First-principles data

r2SCAN meta-GGA predicts that La2IrPt3Ga4 (P-4m2) has an interband ε2 at 0.5 eV of 52, an interband ε2 at 0.75 eV of 54, an interband ε2 at 1 eV of 43, an interband ε2 at 1.25 eV of 30, an interband ε2 at 1.5 eV of 20 and an interband ε2 at 2 eV of 15.
r2SCAN meta-GGA gives La3Mg5 (No. 65) an interband ε2 at 0.5 eV of 60, an interband ε2 at 0.75 eV of 53, an interband ε2 at 1 eV of 41, an interband ε2 at 1.25 eV of 29, an interband ε2 at 1.5 eV of 21 and an interband ε2 at 2 eV of 17.